compound, space group, system, functional, calculated smallest direct gap [eV]
tetragonal CsLaSn2O6, P4/mmm, uniaxial strain ∥ [001]: -1.5%, PBE0@PBE, 3.798
trigonal Hf2Sn3S4Se6, P3m1, -, rev-vdW-DF2, 0.901
orthorhombic SNF3, Pnma, -, DD-PBE0, 9.633
SnGeS2Se2, Cm, +2% biaxial strain in the (100) plane, r2SCAN+D3(BJ), 0.778